{"compound": "clean (100) facet of Cu", "system": "reaction Ru(EtCp)2 → C14H17Ru* + H* (by C-H scission; Ru(EtCp)2 = bis(ethylcyclopentadienyl)ruthenium) at a full inhibitor layer of butanethiol (bound by BuSH → C4H9S* + ½ H2; 5.9 per nm²), less one molecule per cell,, 1.01 nm² surface unit cell", "method": "r²SCAN+rVV10", "remark": "not checked against measurements; a surface atom is drawn up, over an unknown barrier; the reference layer relaxed to a lower form", "reaction energy (from the separated reactants to the adsorbed products) [eV]": 1.06}
{"compound": "clean (110) facet of W", "system": "reaction Hf(NMe2)4 → C8H23HfN4* + H* (by C-H scission; Hf(NMe2)4 = tetrakis(dimethylamido)hafnium) at a full inhibitor layer of pinacolborane (bound by HBpin → BC6H12O2* + ½ H2; 2.7 per nm²), 1.48 nm² surface unit cell", "method": "r²SCAN+rVV10", "remark": "not checked against measurements", "transition-state energy (relative to the separated reactants) [eV]": 1.54, "activation barrier (from the adsorbed state) [eV]": 2.31, "shift of the transition-state energy by the inhibitor (inhibited less uninhibited surface, each at its best site) [eV]": 5.16}
{"compound": "a-HfO2 (6.7 OH/nm²)", "system": "reaction C3H4F3S* + H* → CF3C2H4SH at a full inhibitor layer of CF3C2H4SH (bound by CF3C2H4SH + OH* → C3H4SF3* + H2O; 3.3 per nm²), 1.19 nm² surface unit cell", "method": "transition-state theory on HSE06-D3(BJ)//r²SCAN+rVV10", "remark": "r2SCAN+rVV10 missed its lab check on layers' densities and losses; no saddle was found; one patch of a glass that a learned potential made; the loss may only thin the layer", "log10 of the net rate per site in s⁻¹, ignoring competing reactions (150 °C)": -10.7, "log10 of the net rate per site in s⁻¹, ignoring competing reactions (250 °C)": -5.1, "log10 of the net rate per site in s⁻¹, ignoring competing reactions (350 °C)": -1.3, "log10 of the net rate per site in s⁻¹, ignoring competing reactions (450 °C)": 1.4}
{"compound": "clean (0001) facet of Ru", "system": "reaction Cu(hfac)2 → Cu(hfac)* + hfac* (Cu(hfac)2 = bis(hexafluoroacetylacetonato)copper) at a full inhibitor layer of aniline (bound by aniline → C6H6N* + ½ H2; 1.9 per nm²), 1.57 nm² supercell, gas pressure 10 Pa", "method": "transition-state theory on optB88-vdW//r²SCAN+rVV10", "remark": "not checked against measurements; from a constrained structure, not a true saddle; with estimated vibrations", "log10 of the reverse rate constant in s⁻¹ (250 °C)": 6.6, "log10 of the reaction probability per collision (250 °C)": 0.0}
{"compound": "TiN(100) (clean surface)", "system": "reaction RuO4 → RuO3* + O* at a full inhibitor layer of benzaldehyde (bound by benzaldehyde → benzaldehyde*; 2.2 per nm²), less one molecule per cell,, 1.78 nm² supercell, gas pressure 10 Pa", "method": "transition-state theory on rev-vdW-DF2//r²SCAN+rVV10", "remark": "not checked against measurements; from a constrained structure, not a true saddle; its electronic state is in doubt; other bonds change too; with estimated vibrations", "log10 of the reverse rate constant in s⁻¹ (250 °C)": -2.6}
{"compound": "amorphous SiO2 with 4.1 OH per nm²", "system": "reaction O-H* + Y(MeCp)3 → O-Y(MeCp)2* + MeCpH (Y(MeCp)3 = tris(methylcyclopentadienyl)yttrium) at a full inhibitor layer of (dimethylamino)trimethylsilane (bound by SiMe3(NMe2) + H* → SiC3H9* + C2H7N; 2.8 per nm²), 1.45 nm² cell, gas at 10 Pa", "method": "transition-state theory on rev-vdW-DF2//r²SCAN+rVV10", "remark": "not checked against measurements; a product has no bond to the surface, and might desorb; a spectator ligand has slipped on or left its metal; one patch of a glass that a learned potential made; other bonds change too; the slab has a lower form; with estimated vibrations", "log10 of the reverse rate constant in s⁻¹ (250 °C)": 6.8}